{"compound": "amorphous SiO2 with a methylated surface, used as a model of SiOCH, having 2.8 Si-CH3 and 1.4 OH per square nanometer", "system": "reaction O-H* + AlMe2(OiPr) → O-AlMe(OiPr)* + CH4 (AlMe2(OiPr) = isopropoxodimethylaluminium), 1.45 nm² cell, gas at 10 Pa", "method": "transition-state theory on rev-vdW-DF2//r2SCAN+rVV10", "remark": "this method missed its lab check on sticking probabilities; one patch of a glass that a learned potential made; the slab may have a lower form; with estimated vibrations", "decadic logarithm of the rate coefficient in s⁻¹ for reaction out of the adsorbed state at 250 °C": 9.3}
{"compound": "amorphous Si3N4 film surface with NH2 and NH site densities of 4.3 and 4.3 nm⁻², respectively", "system": "reaction CF3C2H4SH → C3H4F3S* + H* (by S-H scission, opening one of the surface's Si-N bonds), 1.16 nm² cell, gas at 10 Pa", "method": "transition-state theory on HSE06-D3(BJ)//r2SCAN+rVV10", "remark": "r2SCAN+rVV10 missed its lab check on sticking probabilities; its edge-sharing tetrahedra may be unusually reactive; one patch of a glass that a learned potential made; the slab has a lower form; with estimated vibrations", "decadic logarithm of the rate coefficient in s⁻¹ for reaction out of the adsorbed state at 250 °C": 4.2}